Computed values

Within r²SCAN, tetragonal Pt₂NiGe (I4/mcm) is found to have a number of electrons in occupied 4p states per Ge atom of 2.7 and a centroid of the occupied Ge 4p PDOS (E_F = 0) of -5.50 eV.
triclinic C₁₈H₁₄FNO₃S (P1̄) was studied in r2SCAN+rVV10, where its number of electrons in occupied 2p states per N atom equals 3.9, its mean energy of the filled nitrogen 2p states measured from the valence band edge equals -5.45 eV, its number of electrons in occupied 3p states per S atom equals 1.6, its mean energy of the filled sulfur 3p states measured from the valence band edge equals -7.82 eV, its number of electrons in occupied 2p states per F atom equals 5.2 and its mean energy of the filled fluorine 2p states measured from the valence band edge equals -6.23 eV.
Within r²SCAN, hexagonal Sc₈RhGa₃ (P6₃mc) is found to have a number of electrons in occupied 4p states per Ga atom of 2.9 and a centroid of the occupied Ga 4p PDOS (E_F = 0) of -1.99 eV.
Within r²SCAN, cubic TaWCr₂ (Fm3̄m) is found to have a number of electrons in occupied 5d states per Ta atom of 4.0, a centroid of the occupied Ta 5d PDOS (E_F = 0) of -2.44 eV, a number of electrons in occupied 5d states per W atom of 4.9, a centroid of the occupied W 5d PDOS (E_F = 0) of -2.63 eV, a number of electrons in occupied 3d states per Cr atom of 5.2 and a centroid of the occupied Cr 3d PDOS (E_F = 0) of -1.77 eV.
Within r2SCAN+U, monoclinic Ca₂FeTa₂O₈ (C2/c) is found to have a number of electrons in occupied 3d states per Fe atom of 6.1, a mean energy of the filled iron 3d states measured from the valence band edge of -3.28 eV, a number of electrons in occupied 5d states per Ta atom of 2.4, a mean energy of the filled tantalum 5d states measured from the valence band edge of -5.04 eV, a number of electrons in occupied 2p states per O atom of 5.1 and a mean energy of the filled oxygen 2p states measured from the valence band edge of -3.69 eV.
Within r²SCAN, tetragonal Zr₅CoRu₄ (P4/mmm) is found to have a number of electrons in occupied 4d states per Zr atom of 2.9, a centroid of the occupied Zr 4d PDOS (E_F = 0) of -2.73 eV, a number of electrons in occupied 3d states per Co atom of 7.7, a centroid of the occupied Co 3d PDOS (E_F = 0) of -2.36 eV, a number of electrons in occupied 4d states per Ru atom of 7.4 and a centroid of the occupied Ru 4d PDOS (E_F = 0) of -2.70 eV.
K8Bi2Po (Immm) was studied in r2SCAN+rVV10, where its number of electrons in occupied 3p states per K atom equals 6.0, its mean energy of the filled potassium 3p states measured from the valence band edge equals -15.03 eV, its number of electrons in occupied 6s states per Bi atom equals 1.8, its mean energy of the filled bismuth 6s states measured from the valence band edge equals -9.01 eV, its number of electrons in occupied 6p states per Bi atom equals 4.8 and its mean energy of the filled bismuth 6p states measured from the valence band edge equals -0.41 eV.
Ba2YCu3O7 (Pmmm) was studied in r²SCAN, where its number of electrons in occupied 2p states per O atom equals 5.1 and its centroid of the occupied O 2p PDOS (E_F = 0) equals -2.71 eV.
Within r²SCAN, cubic WMo₂Cr (F4̄3m) is found to have a number of electrons in occupied 5d states per W atom of 4.8, a centroid of the occupied W 5d PDOS (E_F = 0) of -3.01 eV, a number of electrons in occupied 4d states per Mo atom of 5.2, a centroid of the occupied Mo 4d PDOS (E_F = 0) of -3.06 eV, a number of electrons in occupied 3d states per Cr atom of 5.1 and a centroid of the occupied Cr 3d PDOS (E_F = 0) of -2.20 eV.
cubic Cs₂NaVCl₆ (Fm3̄m) was studied in r2SCAN+U+rVV10, where its number of electrons in occupied 5p states per Cs atom equals 6.0, its mean energy of the filled cesium 5p states measured from the valence band edge equals -6.55 eV, its number of electrons in occupied 3d states per V atom equals 3.4, its mean energy of the filled vanadium 3d states measured from the valence band edge equals -1.87 eV, its number of electrons in occupied 3p states per Cl atom equals 5.6 and its mean energy of the filled chlorine 3p states measured from the valence band edge equals -2.11 eV.
Within r²SCAN, orthorhombic SrCa₆Ni₂ (Immm) is found to have a number of electrons in occupied 3d states per Ni atom of 9.1 and a centroid of the occupied Ni 3d PDOS (E_F = 0) of -1.39 eV.
Within r²SCAN, rhombohedral BaLa₂Ni₉ (R3̄m) is found to have a number of electrons in occupied 5p states per Ba atom of 5.8, a centroid of the occupied Ba 5p PDOS (E_F = 0) of -13.05 eV, a number of electrons in occupied 5d states per La atom of 2.6, a centroid of the occupied La 5d PDOS (E_F = 0) of -2.77 eV, a number of electrons in occupied 4f states per La atom of 0.3 and a centroid of the occupied La 4f PDOS (E_F = 0) of -1.82 eV.
Within r²SCAN, Mg2MnNi2 (Immm) is found to have a number of electrons in occupied 3d states per Mn atom of 5.7, a centroid of the occupied Mn 3d PDOS (E_F = 0) of -2.96 eV, a number of electrons in occupied 3d states per Ni atom of 9.0 and a centroid of the occupied Ni 3d PDOS (E_F = 0) of -1.78 eV.
Within r²SCAN, SrPd7Bi2P2 (C2/m) is found to have a number of electrons in occupied 4d states per Pd atom of 9.3, a centroid of the occupied Pd 4d PDOS (E_F = 0) of -3.15 eV, a number of electrons in occupied 6s states per Bi atom of 1.8, a centroid of the occupied Bi 6s PDOS (E_F = 0) of -11.02 eV, a number of electrons in occupied 6p states per Bi atom of 3.1 and a centroid of the occupied Bi 6p PDOS (E_F = 0) of -3.45 eV.
EuYIn2 (P4/mmm) was studied in r²SCAN, where its number of electrons in occupied 5s states per In atom equals 1.2, its centroid of the occupied In 5s PDOS (E_F = 0) equals -5.60 eV, its number of electrons in occupied 5p states per In atom equals 2.1 and its centroid of the occupied In 5p PDOS (E_F = 0) equals -1.83 eV.
Within r2SCAN+rVV10, monoclinic Ta₅Te₈ (C2/m) is found to have a number of electrons in occupied 5d states per Ta atom of 4.1, a centroid of the occupied Ta 5d PDOS (E_F = 0) of -2.53 eV, a number of electrons in occupied 5s states per Te atom of 1.8, a centroid of the occupied Te 5s PDOS (E_F = 0) of -11.80 eV, a number of electrons in occupied 5p states per Te atom of 4.3 and a centroid of the occupied Te 5p PDOS (E_F = 0) of -3.49 eV.
Within r2SCAN+U+rVV10, Rb2MnBr6 (Fm-3m) is found to have a number of electrons in occupied 4p states per Rb atom of 6.0, a mean energy of the filled rubidium 4p states measured from the valence band edge of -9.29 eV, a number of electrons in occupied 3d states per Mn atom of 5.2, a mean energy of the filled manganese 3d states measured from the valence band edge of -4.07 eV, a number of electrons in occupied 4p states per Br atom of 5.5 and a mean energy of the filled bromine 4p states measured from the valence band edge of -1.65 eV.
Within r²SCAN, rhombohedral Sr₂Pd₆AlAs (R3̄m) is found to have a number of electrons in occupied 4p states per As atom of 3.9 and a centroid of the occupied As 4p PDOS (E_F = 0) of -3.68 eV.
Within r²SCAN, rhombohedral Sc₂SnS (R3̄m) is found to have a number of electrons in occupied 3d states per Sc atom of 2.0, a centroid of the occupied Sc 3d PDOS (E_F = 0) of -2.82 eV, a number of electrons in occupied 5s states per Sn atom of 1.5, a centroid of the occupied Sn 5s PDOS (E_F = 0) of -7.76 eV, a number of electrons in occupied 5p states per Sn atom of 3.0 and a centroid of the occupied Sn 5p PDOS (E_F = 0) of -2.69 eV.
monoclinic Tl₂UCl₆ (P2₁/c) was studied in r2SCAN+U, where its number of electrons in occupied 6s states per Tl atom equals 2.0, its mean energy of the filled thallium 6s states measured from the valence band edge equals -3.55 eV, its number of electrons in occupied 6p states per Tl atom equals 0.6, its number of electrons in occupied 6d states per U atom equals 2.2, its number of electrons in occupied 5f states per U atom equals 2.8 and its mean energy of the filled uranium 5f states measured from the valence band edge equals -0.79 eV.
Within r²SCAN, monoclinic InP₃O₉ (Cc) is found to have a number of electrons in occupied 2p states per O atom of 5.0 and a mean energy of the filled oxygen 2p states measured from the valence band edge of -2.69 eV.
Within r²SCAN, tetragonal CsK₂PdF₅ (P4/mbm) is found to have a number of electrons in occupied 2p states per F atom of 5.7 and a mean energy of the filled fluorine 2p states measured from the valence band edge of -2.73 eV.
Within r²SCAN, tetragonal YIrIn₄Ga (P4/mmm) is found to have a number of electrons in occupied 5p states per In atom of 1.9, a centroid of the occupied In 5p PDOS (E_F = 0) of -3.69 eV, a number of electrons in occupied 4s states per Ga atom of 1.2, a centroid of the occupied Ga 4s PDOS (E_F = 0) of -6.17 eV, a number of electrons in occupied 4p states per Ga atom of 2.1 and a centroid of the occupied Ga 4p PDOS (E_F = 0) of -3.03 eV.
Within r²SCAN, monoclinic Pd₃Bi₂S₂ (C2/m) is found to have a number of electrons in occupied 4d states per Pd atom of 9.1, a centroid of the occupied Pd 4d PDOS (E_F = 0) of -3.62 eV, a number of electrons in occupied 6s states per Bi atom of 1.9, a centroid of the occupied Bi 6s PDOS (E_F = 0) of -11.31 eV, a number of electrons in occupied 6p states per Bi atom of 2.8 and a centroid of the occupied Bi 6p PDOS (E_F = 0) of -3.52 eV.